crystal; symmetry; theory; result; experiment
ScPtNiCu; Pmmm; PET-OMat-S (machine-learned potential); "Voigt–Reuss–Hill shear modulus 66.84 GPa; aggregate Young's modulus Y (VRH) 174.8 GPa; polycrystalline Poisson's ratio ν (Hill average) 0.308; longitudinal wave velocity of the polycrystalline aggregate 4.777 km s⁻¹; polycrystalline transverse sound velocity 2.517 km s⁻¹; elastic-constant Debye temperature TD 345.6 K"; -
alpha-CdCs2I4; P2_1/m, monoclinic; r²SCAN; "Voigt–Reuss–Hill shear modulus 3.18 GPa; aggregate Young's modulus Y (VRH) 8.38 GPa; polycrystalline Poisson's ratio ν (Hill average) 0.317; longitudinal wave velocity of the polycrystalline aggregate 1.692 km s⁻¹; polycrystalline transverse sound velocity 0.875 km s⁻¹"; -
BiIn2LuTe4; P2/m, monoclinic; vdW-DF-cx; "Voigt–Reuss–Hill shear modulus 20.87 GPa; aggregate Young's modulus Y (VRH) 52.64 GPa; polycrystalline Poisson's ratio ν (Hill average) 0.261; longitudinal wave velocity of the polycrystalline aggregate 3.022 km s⁻¹; polycrystalline transverse sound velocity 1.719 km s⁻¹; elastic-constant Debye temperature TD 177.3 K"; -
Cd2Hg2S2SeTe; P1, triclinic; PET-OMAD-S (machine-learned potential); "Voigt–Reuss–Hill shear modulus 14.11 GPa; aggregate Young's modulus Y (VRH) 38.72 GPa; highest Gamma-point phonon wavenumber of the calculated cell 270.4 cm-1; configurational energy (R3m ordering taken as zero) -6.800 meV/atom; polycrystalline Poisson's ratio ν (Hill average) 0.372; longitudinal wave velocity of the polycrystalline aggregate 3.234 km s⁻¹"; -
Ca3O5Si; I4/mcm, tetragonal; SevenNet-0 (machine-learned potential); "Voigt–Reuss–Hill shear modulus 54.32 GPa; aggregate Young's modulus Y (VRH) 136.8 GPa; stiffness matrix element C11 152.9 GPa; stiffness matrix element C12 49.20 GPa; stiffness matrix element C13 71.32 GPa; stiffness matrix element C33 168.8 GPa"; Ca3O5Si (phase not stated): Young's modulus = 135 GPa
CaFO; C2/m, monoclinic; GGA-PBEsol; "Voigt–Reuss–Hill shear modulus 43.94 GPa; aggregate Young's modulus Y (VRH) 114.1 GPa; polycrystalline Poisson's ratio ν (Hill average) 0.299; longitudinal wave velocity of the polycrystalline aggregate 6.876 km s⁻¹; polycrystalline transverse sound velocity 3.684 km s⁻¹"; -
Co2Ni3; C2/c, monoclinic; MACE-MPA-0 (machine-learned potential); "Voigt–Reuss–Hill shear modulus 100.4 GPa; aggregate Young's modulus Y (VRH) 260.2 GPa; polycrystalline Poisson's ratio ν (Hill average) 0.295; longitudinal wave velocity of the polycrystalline aggregate 6.223 km s⁻¹; polycrystalline transverse sound velocity 3.353 km s⁻¹; elastic-constant Debye temperature TD 502.2 K"; Co0.4Ni0.6 (alloy, Fm-3m): Young's modulus = 199.07 GPa (film, electrodeposited)
Pd3Si; Pm-3m; MACE-MPA-0 (machine-learned potential); "Voigt–Reuss–Hill shear modulus 72.62 GPa; aggregate Young's modulus Y (VRH) 192.7 GPa; stiffness matrix element C11 253.7 GPa; stiffness matrix element C12 151.3 GPa; stiffness matrix element C44 91.80 GPa; polycrystalline Poisson's ratio ν (Hill average) 0.327"; -